{"compound": "GaNpBr4", "space_group": "Imma, #74", "method": "HSE06", "calculated bandgap energy [eV]": 2.98}